Within optB88-vdW//rev-vdW-DF2, the H2* → 2H* step on Ru(10-15) precovered with 2,4-dimethylpentadienyl (dmpd) at 1.8 per nm² (1.69 nm² cell, dmpd: 2,4-dimethylpentadienyl) (remark: the same calculation in rev-vdW-DF2 missed its lab check on clean surfaces' barriers; the clean surface's cell may differ in width) is found to have an energy of the transition state less that on the clean surface, both relative to the gas of -0.04 eV.
F on O's site next to Zn on Al's site in α-Al2O3 in R-3c (charge -1, spin 1/2, about C1 symmetry, nucleus: Zn with 3 O at 1.93 to 2.24 Å and 1 F at 2.06 Å, part of the defect and with the most spin) was studied in PBEsol on HSE06 geometries (remark: this charge is never the stable one), where its quadrupole coupling eQVzz/h of ⁶⁷Zn equals 21.0 MHz and its net spin on the atom (in its Voronoi cell) equals 0.204 electrons.
Within HSE06, the (Sc_Hf + W_Hf) complex in monoclinic hafnium oxide in P21/c, No. 14 (charge -1, spin 1, about C1 symmetry, nucleus: W with 7 O at 1.99 to 2.21 Å, part of the defect and with the most spin) (remark: transition-metal guests' couplings missed their lab check; the orbital term is left out, and may be large; the isotropic part lacks core polarization; in a test radical the isotropic part was over 25% off the all-electron value) is found to have an axial ¹⁸³W hyperfine coupling b (A∥ = a + 2b) of 10.2 MHz.
GaAs:Hg (F-43m, N_Hg = 6.9×10²⁰ cm⁻³, 3.12% of Ga sites) (non-SOC calculation, ordered array of neutral impurities, host at its undoped r2SCAN lattice constants) was studied in TASK on r²SCAN geometries (remark: not checked against measurements), where its number of free holes per dopant equals 1.
An O atom (bonded to 1 C at 1.47 Å and 1 Si at 1.65 Å with an angle of 111°; 2.1 Å from the defect's centre; 0.5 Å into the amorphous SiO2 from the interface) at an O vacancy (charge +2; 0.6 Å into the amorphous SiO2 from the interface) in a stack of SiO2/4H-SiC(11-20) stack was studied in r²SCAN ΔSCF on HSE06 geometries (remark: atoms' shifts narrowly missed their lab check; one small model of the interface), where its core-level O 1s binding-energy shift (relative to the mean line inside the amorphous SiO2 without the defect) equals 1.10 eV.
Within ωB97M-V/SMD//B3LYP-D4, the aqueous-phase TS2 for Si-O bond dissociation of the organosilicate low-k dielectric cluster Si(CH3)(OH)2-OSiH3 by OH⁻ (4 further explicit waters, etchant at 1 mol/L, associative path; at this point: Si-O breaks) is found to have a Si-O Wiberg bond order (bond to the leaving group) of 0.22, an intrinsic atomic orbital charge on the central Si of 1.79 e and an intrinsic atomic orbital charge on the leaving O of -1.06 e.
Within r2SCAN, the (Be_Si + F_i) complex in 4H-silicon carbide (4H structure, charge state -1, at the silicon site coordinated by 4 carbon atoms at 1.89 to 1.90 Å) (remark: such values missed their lab check) is found to have an initial-state C 1s binding-energy shift from the perfect crystal (one atom 2.0 Å from the defect's centre) of -1.60 eV, an initial-state C 1s binding-energy shift from the perfect crystal (one atom 2.1 Å from the defect's centre) of -1.46 eV, an initial-state C 1s binding-energy shift from the perfect crystal (one atom 2.2 Å from the defect's centre, the lower in value of 2 sorts there) of -1.32 eV, an initial-state C 1s binding-energy shift from the perfect crystal (one atom 2.2 Å from the defect's centre, the higher in value of 2 sorts there) of 1.39 eV, an initial-state Si 2p binding-energy shift from the perfect crystal (mean over 3 atoms 2.9 Å from the defect's centre) of -0.55 eV and an initial-state Si 2p binding-energy shift from the perfect crystal (one atom 3.0 Å from the defect's centre) of -0.29 eV.
Within HSE06-D3(BJ)//r²SCAN+rVV10, the reaction Si-H* + Ni(acac)2 → Si-Ni(acac)* + Hacac (ligand exchange on a hydrogen-ended surface) on Si(100) (2×1) surface with two H per dimer, one on each dimer atom (1.18 nm² slab cell) (remark: not checked against measurements) is found to have an overall barrier (largest rise from any state to a later one, desorption included) of 1.56 eV.
Within HSE06, La on Zr's site next to Ti on Hf's site in HfZrO4 in Pc (polar orthorhombic phase, Hf and Zr in alternate (001) planes, charge 0, spin 1/2, about C1 symmetry, nucleus: Ti with 7 O at 1.82 to 2.59 Å, part of the defect, 2.59 Å from the atom with the most spin) (remark: not checked against measurements; a lower, rearranged state exists) is found to have a quadrupole coupling eQVzz/h of ⁴⁷Ti of -23.9 MHz and a field-gradient asymmetry η of 0.68.
Within PBEsol ΔSCF on r²SCAN+rVV10 geometries, an O atom (in C4H10AlO; bonded to C and Al; accepting an H bond from N) of the adsorbed product of the step N-H* + AlMe2(OiPr) → N-AlMe(OiPr)* + CH4 on NH-terminated TiN(111) (1 ML of NH on the sites of the next N layer) (surface concentration Γ = 1.08 nm⁻²) (remark: its lab check passed, but had no case like this; an idealized termination; the product may have lower forms; the hole is probably overscreened in this small cell) is found to have a core-level O 1s binding energy (from the Fermi level, calibrated to one measured line) of 531.59 eV.
Within rev-vdW-DF2, the band of the Mo-O stretch of O bonded to Ga and Mo (the lower in wavenumber of 2 such; one mode per cell) at the reacting site after the step O-MoO2Cl* + H2O → O-MoO2(OH)* + HCl (earlier: MoO2Cl2 binds at O-H and loses Cl as HCl) on OH-terminated amorphous InGaZnO4 (6.9 OH nm⁻²) (lateral cell size 1.2 nm²) (remark: such values missed their lab check in r2SCAN+rVV10; one small patch, and a learned potential made the glass; the product may have lower forms) is found to have a harmonic wavenumber of 800 cm-1.
Within PBEsol ΔSCF on HSE06 geometries, an O atom (bonded to 1 Si at 1.57 Å and 1 Hf at 2.00 Å with an angle of 152°; 3.1 Å from the defect's centre; 1.5 Å into the amorphous SiO2 from the interface) at an O vacancy with added 2 H (charge -2; 1.2 Å into the monoclinic HfO2 from the interface) in a stack of m-phase HfO2(001) on an amorphous SiO2 layer (remark: atoms' shifts narrowly missed their lab check; one small model of the interface) is found to have a core-level O 1s binding-energy shift (relative to the same atom without the defect) of -0.61 eV, an initial-state part of the O 1s shift (relative to the same atom without the defect) of -0.58 eV and a final-state (screening) part of the O 1s shift (relative to the same atom without the defect) of -0.03 eV.
A Si atom (bonded to 4 H, and to 2 O of the surface) of intact adsorbed SiH4 on hydroxylated monoclinic ZrO2(-111) surface (4.5 bridging OH/nm²) (surface concentration Γ = 0.75 nm⁻²) was studied in PBEsol ΔSCF on r²SCAN+rVV10 geometries (remark: not checked against measurements; a bond of the surface opens), where its core-level Si 2p3/2 binding-energy shift (relative to Si bonded to 4 H in gaseous SiH4) equals -1.96 eV.
Within collision-limit rate theory on ωB97M-V//ωB97X-D3(BJ), the protonolysis reaction RhCl(PF3)2 + (CH3)3CNH2 → Rh((CH3)3CNH)(PF3)2 + HCl in the gas phase (remark: this method missed its lab check on rates; no saddle was found, and the real rate may be far lower; the pair may be trapped as a complex) is found to have a log10 of an upper bound on the rate constant in cm³ molecule⁻¹ s⁻¹ (100 °C, high-pressure limit) of -21.8, a log10 of an upper bound on the rate constant in cm³ molecule⁻¹ s⁻¹ (200 °C, high-pressure limit) of -19.6, a log10 of an upper bound on the rate constant in cm³ molecule⁻¹ s⁻¹ (300 °C, high-pressure limit) of -18.1 and a log10 of an upper bound on the rate constant in cm³ molecule⁻¹ s⁻¹ (400 °C, high-pressure limit) of -17.1.
Within r²SCAN+rVV10//rev-vdW-DF2, adsorbed cyclo-CCCHCH(O)CH on the (100) surface of iridium (remark: the same calculation in rev-vdW-DF2 missed its lab check) is found to have a formation energy (against H2O(g), CH4(g) and H2(g)) of 5.99 eV.
The point defect Nb_Al in ordered Ga0.125Al0.875N in Cm, No. 8 (ordered compound, not a random alloy, Wyckoff site 4b, 4 × N at d_avg = 1.89 Å) was studied in r2SCAN (remark: the spin is unsure), where its unpaired electrons (charge +2) equals 0.0, its unpaired electrons (charge +1) equals 1, its unpaired electrons (charge 0) equals 2, its unpaired electrons (charge -1) equals 3, its local moment on the Nb atom (charge +1, in its PAW sphere) equals 0.71 μB and its local moment on the Nb atom (charge 0, in its PAW sphere) equals 1.35 μB.